Calculated properties

Mn2PCl in R-3m, No. 166 | DFT-r2SCAN (remark: not the ground state; doubtful: it includes the strain energy of another functional's geometry) | E_f -0.45 eV per atom
Sr2ZrNbO6 in P4/mmm, at 3 GPa | DFT-PBEsol | near-Fermi-level density of states (DOS, window half-width ≈ 0.2 eV) 0.206 states/eV per atom